Calculated properties

beta-Si3N4 (space group P63/m, hexagonal), Si vacancy defect, M_tot = 0 μ_B at q = -2, M_tot = 1 μ_B at q = -3 by HISS (remark: a lower electronic state was found; other motions may carry the capture; one vibration describes it poorly; such barriers missed their lab check, and real ones can be far lower) => Marcus hole-capture barrier, q = -3 0.01 eV
monoclinic ZrO2 (space group P21/c), Te on O's site, on the O site with 3 Zr neighbours at a mean 2.09 Å, net spin 1 μB at charge +1 and 0 μB at charge 0 by r2SCAN (remark: it has rearranged away from the named sites; one charge is never the lowest (negative U); such barriers missed their lab check, and real ones can be far lower) => ΔEb for e⁻ capture (Marcus), initial charge state +1 0.40 eV
zinc-blende SiGe (space group F-43m), Sb on Si's site next to interstitial H, an ordered alloy, net spin 0 μB at charge +2 and 1 μB at charge +1, in a metastable form at charge +1 by HISS (remark: one charge is never the lowest (negative U); the pair isn't bound at some charges; such barriers missed their lab check, and real ones can be far lower) => ΔEb for e⁻ capture (Marcus), initial charge state +2 0.68 eV, classical h⁺ capture barrier (CCD curve crossing, q_initial = +1) 1.10 eV, Marcus hole-capture barrier, q = +1 1.18 eV
monoclinic HfO2 (space group P21/c, monoclinic), O-site N, O site in a shell of 3 Hf, mean radius 2.08 Å, charge states +6 and +5 with net moments of 1 μB and 0 μB respectively, the +5 state being metastable by HSE06 (remark: it has rearranged away from the named sites; an unsure charge correction; the host also self-traps holes; from an extrapolated curve; such barriers missed their lab check, and real ones can be far lower) => Marcus hole-capture barrier, q = +5 0.27 eV
HfSiO4 (space group I41/amd), interstitial H, net spin 1 μB at charge 0 and 0 μB at charge -1 by DD-r2SCAN (remark: one charge is never the lowest (negative U); one vibration describes it poorly; such barriers missed their lab check, and real ones can be far lower) => ΔEb for e⁻ capture (Marcus), initial charge state 0 0.34 eV, classical h⁺ capture barrier (CCD curve crossing, q_initial = -1) 1.34 eV, Marcus hole-capture barrier, q = -1 0.31 eV
diamond-cubic Ge, interstitial Zn, M_tot = 1 μ_B at q = +1, M_tot = 0 μ_B at q = 0 by HSE06 (remark: such barriers missed their lab check, and real ones can be far lower) => ΔEb for e⁻ capture (Marcus), initial charge state +1 2.48 eV
wurtzite GaN (space group P63mc), Si on N's site, net spin 0 μB at charge +3 and 1 μB at charge +2 by r2SCAN (remark: it has rearranged away from the named sites; one charge is never the lowest (negative U); the same atoms are lower as another defect; such barriers missed their lab check, and real ones can be far lower) => ΔEb for e⁻ capture (Marcus), initial charge state +3 0.38 eV, classical h⁺ capture barrier (CCD curve crossing, q_initial = +2) 0.04 eV, Marcus hole-capture barrier, q = +2 0.03 eV
diamond cubic Si (space group Fd-3m, cubic), substitutional S neighboring a lattice vacancy, M_tot = 1 μ_B at q = +1, M_tot = 0 μ_B at q = 0 by r2SCAN (remark: the spin is unsure; a lower electronic state was found; the carrier changes its orbital on the way; such barriers missed their lab check, and real ones can be far lower) => ΔEb for e⁻ capture (Marcus), initial charge state +1 0.03 eV, Marcus hole-capture barrier, q = 0 0.02 eV